DFT results

Calculations on ScGaCO in R3m with the Bethe-Salpeter equation (on r2SCAN's bands) yield an E_b^BSE (lowest singlet exciton) of 0.362 eV, an energy separation from S_1 to the first bright excitonic state of 0.000 meV, an E(first non-dark singlet) − E(S_1) of 0.000 meV, a total oscillator strength f_tot of the first bright exciton of 1.83 per nm³, a first bright exciton's oscillator strength in its most strongly absorbed polarisation of 2.8 per nm³ and an energy of the lowest singlet exciton relative to the lowest triplet of 76.6 meV.

With the Bethe-Salpeter equation (on r2SCAN's bands), we obtain for Na4MgHgF8 in P2/m (gap: G0W0) an E_b^BSE (lowest singlet exciton) of 2.496 eV, an energy separation from S_1 to the first bright excitonic state of 1397 meV and an energy of the lowest singlet exciton relative to the lowest triplet of 478.7 meV.

With the Bethe-Salpeter equation (on r2SCAN's bands), we obtain for copper(I) tetrabromoaluminate in P-42c (gap: HSE06) an E_b^BSE (lowest singlet exciton) of 0.743 eV, an energy separation from S_1 to the first bright excitonic state of 0.000 meV, an E(first non-dark singlet) − E(S_1) of 0.000 meV, a total oscillator strength f_tot of the first bright exciton of 0.56 per nm³ and a first bright exciton's oscillator strength in its most strongly absorbed polarisation of 1.7 per nm³.

Calculations on rubidium zirconate in Cmcm (gap: HSE06) with the Bethe-Salpeter equation (on r2SCAN's bands) yield an E_b^BSE (lowest singlet exciton) of 1.023 eV, an energy separation from S_1 to the first bright excitonic state of 0.000 meV, a total oscillator strength f_tot of the first bright exciton of 0.40 per nm³, a first bright exciton's oscillator strength in its most strongly absorbed polarisation of 1.2 per nm³ and an energy of the lowest singlet exciton relative to the lowest triplet of 119.8 meV.

With the Bethe-Salpeter equation (on r2SCAN's bands), we obtain for α-thorium tetrachloride (gap: HSE06) an E_b^BSE (lowest singlet exciton) of 1.006 eV, an energy separation from S_1 to the first bright excitonic state of 92 meV and an energy of the lowest singlet exciton relative to the lowest triplet of 59.4 meV.

With the Bethe-Salpeter equation (on r2SCAN's bands), we obtain for HfBrCl in P-3m1 an E_b^BSE (lowest singlet exciton) of 0.188 eV, an energy separation from S_1 to the first bright excitonic state of 32 meV, an E(first non-dark singlet) − E(S_1) of 32 meV, a total oscillator strength f_tot of the first bright exciton of 1.29 per nm³, a first bright exciton's oscillator strength in its most strongly absorbed polarisation of 1.9 per nm³ and an energy of the lowest singlet exciton relative to the lowest triplet of 128.2 meV.

Calculations on ordered NbO2Br0.5Cl0.5 in Pmn2_1 (gap: G0W0) with the Bethe-Salpeter equation (on r2SCAN's bands) yield an E_b^BSE (lowest singlet exciton) of 0.308 eV.

Calculations on Li4TeCl2 in Fddd (gap: HSE06) with the Bethe-Salpeter equation (on r2SCAN's bands) yield an E_b^BSE (lowest singlet exciton) of 0.444 eV, an energy separation from S_1 to the first bright excitonic state of 0.000 meV, a total oscillator strength f_tot of the first bright exciton of 0.67 per nm³ and a first bright exciton's oscillator strength in its most strongly absorbed polarisation of 2.0 per nm³.

Calculations on ThTeF2 in Pmmn (gap: HSE06) with the Bethe-Salpeter equation (on r2SCAN's bands) yield an E_b^BSE (lowest singlet exciton) of 0.234 eV.